DFT results

* CuNdSi (P6_3/mmc): r²SCAN plasma frequency ωp 2.89 eV, root-mean-square Fermi velocity 3.84 ×10⁵ m/s, interconnect figure of merit ρλ 27.7 ×10⁻¹⁶ Ω m², plasma frequency along the direction where it is lowest 1.56 eV, largest intraband plasma frequency 3.36 eV, best-axis ρλ 21.3 ×10⁻¹⁶ Ω m²
* Ca4GaAl3 (Pmm2): r²SCAN plasma frequency ωp 4.10 eV, root-mean-square Fermi velocity 6.22 ×10⁵ m/s, interconnect figure of merit ρλ 19.5 ×10⁻¹⁶ Ω m², plasma frequency along the direction where it is lowest 2.17 eV, largest intraband plasma frequency 6.12 eV, best-axis ρλ 9.77 ×10⁻¹⁶ Ω m²
* VRh3S4 (P-43m): r²SCAN plasma frequency ωp 1.94 eV, root-mean-square Fermi velocity 3.09 ×10⁵ m/s, interconnect figure of merit ρλ 44.7 ×10⁻¹⁶ Ω m²
* InPdRhLa (P-3m1): r²SCAN plasma frequency ωp 4.04 eV, root-mean-square Fermi velocity 4.94 ×10⁵ m/s, interconnect figure of merit ρλ 15.7 ×10⁻¹⁶ Ω m², plasma frequency along the direction where it is lowest 3.12 eV, largest intraband plasma frequency 4.43 eV, best-axis ρλ 13.7 ×10⁻¹⁶ Ω m²
* Ir4MnTi5 (P4/mmm): r²SCAN plasma frequency ωp 3.49 eV, root-mean-square Fermi velocity 3.71 ×10⁵ m/s, interconnect figure of merit ρλ 17.0 ×10⁻¹⁶ Ω m², plasma frequency along the direction where it is lowest 2.38 eV, largest intraband plasma frequency 3.93 eV, best-axis ρλ 13.7 ×10⁻¹⁶ Ω m²
* K2PuZrTe4 (P2/m): r2SCAN+rVV10 plasma frequency ωp 1.35 eV, root-mean-square Fermi velocity 2.20 ×10⁵ m/s, interconnect figure of merit ρλ 64.5 ×10⁻¹⁶ Ω m², plasma frequency along the direction where it is lowest 0.07 eV, largest intraband plasma frequency 1.69 eV, best-axis ρλ 40.1 ×10⁻¹⁶ Ω m²
* ZnPtNb (P6_3/mmc): r²SCAN plasma frequency ωp 5.06 eV, root-mean-square Fermi velocity 7.01 ×10⁵ m/s, interconnect figure of merit ρλ 14.4 ×10⁻¹⁶ Ω m², plasma frequency along the direction where it is lowest 3.71 eV, largest intraband plasma frequency 7.03 eV, best-axis ρλ 9.47 ×10⁻¹⁶ Ω m²
* Ir6Ti5Mg (Immm): r²SCAN plasma frequency ωp 4.32 eV, root-mean-square Fermi velocity 3.72 ×10⁵ m/s, interconnect figure of merit ρλ 10.9 ×10⁻¹⁶ Ω m², plasma frequency along the direction where it is lowest 2.93 eV, largest intraband plasma frequency 6.15 eV, best-axis ρλ 5.29 ×10⁻¹⁶ Ω m²
* Sn2NiTi8 (Cm): r²SCAN plasma frequency ωp 1.30 eV, root-mean-square Fermi velocity 1.58 ×10⁵ m/s, interconnect figure of merit ρλ 49.6 ×10⁻¹⁶ Ω m², plasma frequency along the direction where it is lowest 1.15 eV, largest intraband plasma frequency 1.51 eV, best-axis ρλ 37.2 ×10⁻¹⁶ Ω m²
* Ag3SrBa (Cmcm): r²SCAN plasma frequency ωp 3.66 eV, root-mean-square Fermi velocity 5.87 ×10⁵ m/s, interconnect figure of merit ρλ 23.1 ×10⁻¹⁶ Ω m², plasma frequency along the direction where it is lowest 3.23 eV, largest intraband plasma frequency 4.09 eV, best-axis ρλ 18.6 ×10⁻¹⁶ Ω m²
* ZnHf2Ge2 (C2/m): r²SCAN plasma frequency ωp 2.35 eV, root-mean-square Fermi velocity 4.18 ×10⁵ m/s, interconnect figure of merit ρλ 42.0 ×10⁻¹⁶ Ω m², plasma frequency along the direction where it is lowest 1.95 eV, largest intraband plasma frequency 2.72 eV, best-axis ρλ 31.6 ×10⁻¹⁶ Ω m²
* AlPtNiTi (F-43m): r²SCAN plasma frequency ωp 4.01 eV, root-mean-square Fermi velocity 3.30 ×10⁵ m/s, interconnect figure of merit ρλ 10.4 ×10⁻¹⁶ Ω m²
* La8As3NTe4 (R-3m): r2SCAN+rVV10 plasma frequency ωp 2.59 eV, root-mean-square Fermi velocity 4.46 ×10⁵ m/s, interconnect figure of merit ρλ 34.5 ×10⁻¹⁶ Ω m², plasma frequency along the direction where it is lowest 2.04 eV, largest intraband plasma frequency 2.82 eV, best-axis ρλ 29.4 ×10⁻¹⁶ Ω m²
* In5Rh (Pmma): r²SCAN plasma frequency ωp 5.01 eV, root-mean-square Fermi velocity 8.03 ×10⁵ m/s, interconnect figure of merit ρλ 16.6 ×10⁻¹⁶ Ω m², plasma frequency along the direction where it is lowest 3.84 eV, largest intraband plasma frequency 5.69 eV, best-axis ρλ 13.0 ×10⁻¹⁶ Ω m²
* AuPd12Fe3 (P4/mmm): r²SCAN plasma frequency ωp 5.15 eV, root-mean-square Fermi velocity 4.86 ×10⁵ m/s, interconnect figure of merit ρλ 12.0 ×10⁻¹⁶ Ω m², plasma frequency along the direction where it is lowest 4.97 eV, largest intraband plasma frequency 5.24 eV, best-axis ρλ 10.9 ×10⁻¹⁶ Ω m²
* MgZr5Rh6 (Immm): r²SCAN plasma frequency ωp 3.93 eV, root-mean-square Fermi velocity 3.84 ×10⁵ m/s, interconnect figure of merit ρλ 13.1 ×10⁻¹⁶ Ω m², plasma frequency along the direction where it is lowest 3.13 eV, largest intraband plasma frequency 4.61 eV, best-axis ρλ 10.1 ×10⁻¹⁶ Ω m²
* CuNi12Fe3 (P4/mmm): r²SCAN plasma frequency ωp 6.04 eV, root-mean-square Fermi velocity 4.92 ×10⁵ m/s, interconnect figure of merit ρλ 9.01 ×10⁻¹⁶ Ω m², plasma frequency along the direction where it is lowest 5.92 eV, largest intraband plasma frequency 6.10 eV, best-axis ρλ 8.27 ×10⁻¹⁶ Ω m²
* Zn2RuBaGe (P4/mmm): r²SCAN plasma frequency ωp 3.26 eV, root-mean-square Fermi velocity 5.85 ×10⁵ m/s, interconnect figure of merit ρλ 28.9 ×10⁻¹⁶ Ω m², plasma frequency along the direction where it is lowest 3.16 eV, largest intraband plasma frequency 3.46 eV, best-axis ρλ 24.7 ×10⁻¹⁶ Ω m²
* Sn4Th5 (P6_3/mcm): r²SCAN plasma frequency ωp 2.63 eV, root-mean-square Fermi velocity 3.60 ×10⁵ m/s, interconnect figure of merit ρλ 27.6 ×10⁻¹⁶ Ω m², plasma frequency along the direction where it is lowest 1.92 eV, largest intraband plasma frequency 3.65 eV, best-axis ρλ 15.3 ×10⁻¹⁶ Ω m²
* Cu6CoSnS8 (F-43m): r²SCAN plasma frequency ωp 2.47 eV, root-mean-square Fermi velocity 2.54 ×10⁵ m/s, interconnect figure of merit ρλ 24.2 ×10⁻¹⁶ Ω m², current spin polarisation P 57 %
* CuAg6S4 (C2): r²SCAN plasma frequency ωp 1.59 eV, root-mean-square Fermi velocity 2.14 ×10⁵ m/s, interconnect figure of merit ρλ 46.0 ×10⁻¹⁶ Ω m², plasma frequency along the direction where it is lowest 1.18 eV, largest intraband plasma frequency 1.97 eV, best-axis ρλ 32.4 ×10⁻¹⁶ Ω m²
* CaCuAl (Pbcm): r²SCAN plasma frequency ωp 3.58 eV, root-mean-square Fermi velocity 4.46 ×10⁵ m/s, interconnect figure of merit ρλ 19.2 ×10⁻¹⁶ Ω m², plasma frequency along the direction where it is lowest 2.72 eV, largest intraband plasma frequency 4.27 eV, best-axis ρλ 14.1 ×10⁻¹⁶ Ω m²
* Sc3PdGa5 (P-62m): r²SCAN plasma frequency ωp 2.59 eV, root-mean-square Fermi velocity 4.18 ×10⁵ m/s, interconnect figure of merit ρλ 32.1 ×10⁻¹⁶ Ω m², plasma frequency along the direction where it is lowest 2.32 eV, largest intraband plasma frequency 3.07 eV, best-axis ρλ 22.2 ×10⁻¹⁶ Ω m²
* Ag2BaSbSe4 (I222): r2SCAN+rVV10 plasma frequency ωp 0.75 eV, root-mean-square Fermi velocity 1.92 ×10⁵ m/s, interconnect figure of merit ρλ 215 ×10⁻¹⁶ Ω m², plasma frequency along the direction where it is lowest 0.50 eV, largest intraband plasma frequency 0.85 eV, best-axis ρλ 171 ×10⁻¹⁶ Ω m²